Computed values

| compound | case | functional | remark | adlayer thickness from the outermost atom of the uncoated surface to that of the adsorbates, disregarding hydrogen [angstrom] |
|---|---|---|---|---|
| bare W(110) | ordered monolayer of the alkyne C8H6 (R-C≡CH → RCC* + ½ H2, R = phenyl), 3.54 molecules per nm², 1 per cell | rev-vdW-DF2 | this kind of calculation missed its lab check | 5.3 |
| adsorbate-free Ag(111) surface | ordered monolayer of the thiol C8H18S (R-SH → RS* + ½ H2, R = octyl), 3.97 molecules per nm², 2 per cell | rev-vdW-DF2 | this kind of calculation missed its lab check; without the metal adatoms that real thiolates bind | 8.9 |
| adsorbate-free Cu(111) surface | ordered monolayer of the thiol C11H25NS (R-SH → RS* + ½ H2, R = 11-aminoundecyl), 5.21 molecules per nm², 2 per cell | rev-vdW-DF2 | this kind of calculation missed its lab check; without the metal adatoms that real thiolates bind | 14.8 |
| 2×1 reconstruction of Si(100) with one H at each end of every dimer | ordered monolayer of the alkene C10H20 (Si-H* + R-CH=CH2 → Si-CH2CH2R*, R = octyl), 3.38 molecules per nm², 2 per cell | rev-vdW-DF2 | this kind of calculation missed its lab check | 8.0 |
| Ge(100)-(2×1), with one H on each dimer atom | ordered monolayer of the alkyne C12H5F17 (Ge-H* + R-C≡CH → Ge-CH=CHR*, R = 1H,1H,2H,2H-perfluorodecyl), 3.13 molecules per nm², 2 per cell | rev-vdW-DF2 | this kind of calculation missed its lab check | 13.5 |
| pristine GaN(10-10) | ordered monolayer of the thiol C12H26S (R-SH → RS* + H*, R = dodecyl, H* on a surface anion), 3.04 molecules per nm², 1 per cell | rev-vdW-DF2 | this kind of calculation missed its lab check | 10.0 |
| bare TiN(100) | ordered monolayer of the thiol C10H5F17S (R-SH → RS* + ½ H2, R = 1H,1H,2H,2H-perfluorodecyl), 2.8 molecules per nm², 1 per cell | rev-vdW-DF2 | this kind of calculation missed its lab check | 12.2 |
| adsorbate-free α-Al2O3(0001) | ordered monolayer of the carboxylic acid C12H22O2 (R-COOH → RCOO* + H*, R = undec-10-enyl, H* on a surface anion), 2.56 molecules per nm², 1 per cell | rev-vdW-DF2 | this kind of calculation missed its lab check | 9.1 |
| clean monoclinic HfO2(001) | ordered monolayer of the phosphonic acid C4H11O3P (R-PO(OH)2 → RPO3H* + H*, R = butyl, H* on a surface anion), 2.53 molecules per nm², 2 per cell | rev-vdW-DF2 | this kind of calculation missed its lab check; protons moved, so the layer isn't quite the equation's product; includes a rearrangement of the surface | 4.8 |
| pristine Cu2O(111) | ordered monolayer of the carboxylic acid C5H10O2 (R-COOH → RCOO* + H*, R = butyl, H* on a surface anion), 4.84 molecules per nm², 3 per cell | rev-vdW-DF2 | this kind of calculation missed its lab check; a non-stoichiometric surface may be more stable; not every molecule is bonded to the surface; protons moved, so the layer isn't quite the equation's product; includes a rearrangement of the surface | 7.0 |
| clean monoclinic ZrO2(-111) | ordered monolayer of the thiol C11H24S (R-SH → RS* + H*, R = undecyl, H* on a surface anion), 4.51 molecules per nm², 2 per cell | rev-vdW-DF2 | this kind of calculation missed its lab check; protons moved, so the layer isn't quite the equation's product | 11.7 |
| adsorbate-free Mo(110) surface | ordered monolayer of the amine C8H19N (R-NH2 → RNH2*, R = octyl), 3.58 molecules per nm², 1 per cell | rev-vdW-DF2 | this kind of calculation missed its lab check | 8.5 |
| bare Au(111) | ordered monolayer of the thiol C10H5F17S (R-SH → RS* + ½ H2, R = 1H,1H,2H,2H-perfluorodecyl), 2.75 molecules per nm², 1 per cell | rev-vdW-DF2 | this kind of calculation missed its lab check; without the metal adatoms that real thiolates bind; without the herringbone reconstruction | 11.1 |
| α-cristobalite SiO2(101) with 4.9 single silanols per nm² | ordered monolayer of the silanetriol C11H24O3Si (O-H* + R-Si(OH)3 → O-Si(OH)2R* + H2O, R = undec-10-enyl), 2.45 molecules per nm², 1 per cell | rev-vdW-DF2 | this kind of calculation missed its lab check; the silanes aren't cross-linked | 8.3 |
| bare Ir(111) | ordered monolayer of the thiol C8H18S (R-SH → RS* + ½ H2, R = octyl), 5.24 molecules per nm², 1 per cell | rev-vdW-DF2 | this kind of calculation missed its lab check | 12.2 |
| bare rutile TiO2(110) | ordered monolayer of the phosphonic acid C12H27O3P (R-PO(OH)2 → RPO3H* + H*, R = dodecyl, H* on a surface anion), 5.23 molecules per nm², 2 per cell | rev-vdW-DF2 | this kind of calculation missed its lab check; sensitive to the slab's thickness; not every molecule is bonded to the surface; protons moved, so the layer isn't quite the equation's product | 16.6 |
| adsorbate-free Co(0001) surface | ordered monolayer of the amine C12H27N (R-NH2 → RNH2*, R = dodecyl), 4.76 molecules per nm², 1 per cell | rev-vdW-DF2 | this kind of calculation missed its lab check | 15.1 |
| adsorbate-free Ru(0001) surface | ordered monolayer of the phosphonic acid C11H26NO3P (R-PO(OH)2 → RPO3H* + ½ H2, R = 11-aminoundecyl), 4.54 molecules per nm², 2 per cell | rev-vdW-DF2 | this kind of calculation missed its lab check | 14.8 |
| clean monoclinic WO3(001) | ordered monolayer of the thiol C4H10S (R-SH → RS* + H*, R = butyl, H* on a surface anion), 3.69 molecules per nm², 2 per cell | rev-vdW-DF2 | this kind of calculation missed its lab check; protons moved, so the layer isn't quite the equation's product | 4.5 |
| adsorbate-free Pt(111) surface | ordered monolayer of the thiol C8H18S (R-SH → RS* + ½ H2, R = octyl), 5 molecules per nm², 1 per cell | rev-vdW-DF2 | this kind of calculation missed its lab check | 10.9 |
| adsorbate-free Ta(110) surface | ordered monolayer of the thiol C8H18S (R-SH → RS* + ½ H2, R = octyl), 4.35 molecules per nm², 1 per cell | rev-vdW-DF2 | this kind of calculation missed its lab check | 10.2 |